First-principles data

GGA-PBEsol gives a body-centered cubic niobium(111) slab (3.8 Å film) a γ_surf of 2.72 J/m^2. As measured, Nb (Im-3m) has a mean surface energy of 2.1 J/m² (high temperature, near melting point).